Crystal; Space group; Case; Theory; Remark; Result
InGaZnO4; #10; sulfur replacing oxygen (SO), cation-ordered structure, O site coordinated by 2 Ga + 2 Zn, average distance 2.03 Å, total magnetic moment 0 μB for q = +2 and 1 μB for q = +1, metastable configuration for q = +2; HSE; "one charge is never the lowest (negative U); a lower electronic state was found; one vibration describes it poorly; such values missed their lab check"; "mean number of phonons emitted (Huang–Rhys factor) on relaxing in charge state +2 from the charge +1 geometry 45; effective vibrational energy ħΩ of the charge +2 state along the +2/+1 configuration coordinate 36 meV; effective vibrational energy ħΩ of the charge +1 state along the +2/+1 configuration coordinate 21 meV"
baddeleyite-type HfO2; -; fluorine–hydrogen defect pair (F_O–H_i), O site with 3 Hf ligands, mean bond length 2.08 Å, net spin moment 1 μB when the charge is +1 and 0 μB when it is 0, metastable geometry at charge +1; r²SCAN; "one charge is never the lowest (negative U); one vibration describes it poorly; such values missed their lab check"; "mean number of phonons emitted (Huang–Rhys factor) on relaxing in charge state +1 from the charge 0 geometry 43; effective vibrational energy ħΩ of the charge +1 state along the +1/0 configuration coordinate 30 meV; mean number of phonons emitted (Huang–Rhys factor) on relaxing in charge state 0 from the charge +1 geometry 45; effective vibrational energy ħΩ of the charge 0 state along the +1/0 configuration coordinate 45 meV; emission FWHM at 0 K for electron capture in charge state +1 0.62 eV"
low quartz (SiO2); -; zinc replacing silicon (ZnSi), total spin moment of 0 μB in the 0 charge state and 1 μB in the -1 charge state; DD-r2SCAN; "a lower electronic state was found; one vibration describes it poorly; such values missed their lab check"; "mean number of phonons emitted (Huang–Rhys factor) on relaxing in charge state 0 from the charge -1 geometry 65; effective vibrational energy ħΩ of the charge 0 state along the 0/-1 configuration coordinate 52 meV; mean number of phonons emitted (Huang–Rhys factor) on relaxing in charge state -1 from the charge 0 geometry 300; effective vibrational energy ħΩ of the charge -1 state along the 0/-1 configuration coordinate 18 meV"
β-Si3N4; -; selenium replacing nitrogen (SeN), N site with 3 Si ligands, mean bond length 1.73 Å, net spin moment 0 μB when the charge is +1 and 1 μB when it is 0, metastable geometry at charge +1; HSE; "one charge is never the lowest (negative U); one vibration describes it poorly; such values missed their lab check"; "mean number of phonons emitted (Huang–Rhys factor) on relaxing in charge state +1 from the charge 0 geometry 60; effective vibrational energy ħΩ of the charge +1 state along the +1/0 configuration coordinate 40 meV; effective vibrational energy ħΩ of the charge 0 state along the +1/0 configuration coordinate 33 meV; PL FWHM (0 K, hole capture, initial charge 0) 0.58 eV"
beta-Ga2O3; #12; oxygen divacancy (VO–VO), 3-fold Ga-coordinated O site (mean distance 1.91 Å) and 3-fold Ga-coordinated O site (mean distance 1.87 Å), total magnetic moment 1 μB for q = +1 and 0 μB for q = 0, metastable configuration for q = 0; HISS; "one charge is never the lowest (negative U); one vibration describes it poorly; such values missed their lab check"; "mean number of phonons emitted (Huang–Rhys factor) on relaxing in charge state +1 from the charge 0 geometry 57; effective vibrational energy ħΩ of the charge +1 state along the +1/0 configuration coordinate 27 meV; mean number of phonons emitted (Huang–Rhys factor) on relaxing in charge state 0 from the charge +1 geometry 51; effective vibrational energy ħΩ of the charge 0 state along the +1/0 configuration coordinate 22 meV"